DFT results

Within r²SCAN, Co<sub>Pd</sub> in cubic Y<sub>2</sub>Pd<sub>6</sub>B in Fm-3m (1 in 24) is found to have a ΔE<sub>sub</sub> of 1.25 eV.
Within GGA-PBEsol, Hg<sub>Ga</sub> (next to 3 Pd, 2 Pt and 6 Ti) in hexagonal Ti<sub>2</sub>PtPdGa<sub>2</sub> in P-6m2 (12.5% Hg) is found to have a mean density of states in a window of roughly ±0.4 eV centred on E<sub>F</sub> of 0.645 states/eV per atom.
Within PET-OMat-S (machine-learned potential), tetragonal Ti<sub>3</sub>CuZn<sub>2</sub> in P4/mmm is found to have an E<sub>form</sub> of -0.15 eV per atom.
Within DSH, Na substituting for Ca in CaPdO3 in P6322 (1 in 6) is found to have a computed occupied-unoccupied gap of 0.000 eV, a total magnetization of the cell of 1 μB and a largest atomic spin magnetic moment of 0.118 μB.
H<sub>i</sub><sup>×</sup> in tetragonal NiAgCu<sub>2</sub> in I4/mmm (32-atom cell) was studied in r2SCAN+rVV10, where its mean density of states in a window of roughly ±0.4 eV centred on E<sub>F</sub> equals 0.512 states/eV per atom.
Within LDA, the (11-20) facet of trigonal Hf<sub>2</sub>Ni<sub>3</sub>CuAl<sub>2</sub> in P3m1 (8.2 Å film) is found to have a mean density of states in a window of roughly ±0.2 eV centred on E<sub>F</sub> of 0.689 states/eV per atom.
tetragonal NbRh<sub>8</sub> in I4/mmm was studied in r2SCAN+SOC, where its E<sub>form</sub> equals -0.24 eV per atom.
Within GGA-PBEsol, Cs2ZrCl4Br2 in C2/m is found to have a VRH shear modulus G of 5.43 GPa, an aggregate Young's modulus Y (VRH) of 14.15 GPa, an isotropic Poisson ratio (VRH) of 0.303, a polycrystalline longitudinal sound velocity of 2.244 km s⁻¹ and a transverse wave speed c<sub>T</sub> in a polycrystalline solid of 1.192 km s⁻¹.
The (100) facet of orthorhombic CaMnOS in Cmc2<sub>1</sub> (7.5 Å film) was studied in HSE (remark: not the ground state; doubtful: the cells may differ in a second way, such as a distortion that only some of them made, so their differences needn't come from the stated change), where its surface energy γ equals 0.64 J/m2.
Au6AgIn3 in P21/m was studied in PET-OMAD-S (machine-learned potential), where its E<sub>form</sub> equals -0.12 eV per atom.
Within SevenNet-l3i5 (machine-learned potential), V<sub>Fe</sub><sup>×</sup> in tetragonal FeCo<sub>2</sub>Pt in P4mm (32-atom cell, from the pure elements) is found to have an E<sub>f</sub> of 1.42 eV.
Within HSE, monoclinic Hf<sub>2</sub>ZrNiPd<sub>3</sub>As<sub>4</sub> in Cm is found to have a crystallographic density D<sub>x</sub> of 8.835 g/cm3, a mean nearest-neighbor separation of 2.512 Å, a lattice parameter a of 8.493 Å, a b of 8.456 Å, a unit-cell edge length c of 7.203 Å and a conventional-cell β of 125.1 °.
The (100) facet of tetragonal perovskite cesium strontium chloride (7.8 Å film) was studied in GGA-PBEsol, where its VBM depth below vacuum equals 6.78 eV.
rhombohedral BaRhAg<sub>2</sub>In<sub>4</sub> in R-3m was studied in r²SCAN, where its atomic volume equals 24.4 Å³ per atom.
Within HSE, the (001) surface of TiGe in Cmcm (9.2 Å film) is found to have a computed band-gap energy of 0.00 eV.
Within r2SCAN+SOC, triclinic W<sub>4</sub>Sn<sub>2</sub>TeS<sub>7</sub>Se<sub>4</sub> in P1 (middle pair) (remark: doubtful: it includes the strain energy of another functional's geometry) is found to have a pair binding energy (negative = bound) of 0.232 eV.
Re replacing S (site 1 of 3) in Cu2C3S3 in No. 2 (1/12 substitution) was studied in GGA-PBEsol, where its ΔE<sub>sub</sub> equals 4.49 eV.
Bi<sub>Te</sub><sup>×</sup> (3-fold site) in a sheet of Bi<sub>2</sub>Sb<sub>2</sub>Se<sub>3</sub>Te<sub>3</sub> (20-atom cell) was studied in r²SCAN (remark: doubtful), where its VBM depth below vacuum equals 5.04 eV.
Within HSE, V<sub>Ge</sub><sup>×</sup> (site 2 of 2) in monoclinic HfTiGe<sub>2</sub>O<sub>8</sub> in P2 (24-atom cell, from the pure elements) (remark: doubtful: it includes the strain energy of another functional's geometry) is found to have an E<sub>f</sub> of 11.39 eV.
orthorhombic MgScGa in Pnma was studied in BEEF-vdW (remark: doubtful: it includes the strain energy of another functional's geometry), where its E<sub>form</sub> equals -0.38 eV per atom.
A (001) film of Mn2Zn5 (about 10 Å thick ({11-23} on the underlying hexagonal axes)) was studied in r²SCAN (remark: not the ground state), where its mean density of states in a window of roughly ±0.2 eV centred on E<sub>F</sub> equals 0.453 states/eV per atom, its spin polarization near the Fermi level equals -35.45 % and its largest atomic spin magnetic moment equals 4.287 μB.
trigonal Hf<sub>5</sub>TaC<sub>4</sub>N<sub>2</sub> in P-3m1 was studied in r2SCAN+SOC, where its mean density of states in a window of roughly ±0.4 eV centred on E<sub>F</sub> equals 0.177 states/eV per atom.
In experiments on CaF2 (Fm-3m), the band gap is 12.5 eV. hexagonal calcium fluoride in P-62m was studied in r²SCAN, where its computed maximum gap around the Fermi energy equals 7.854 eV and its computed occupied-unoccupied gap equals 7.854 eV.
Within r²SCAN, Br<sub>S</sub> in monoclinic Sc<sub>4</sub>As<sub>2</sub>SeS in P2/m (1 in 4) is found to have a mean density of states in a window of roughly ±0.4 eV centred on E<sub>F</sub> of 0.430 states/eV per atom.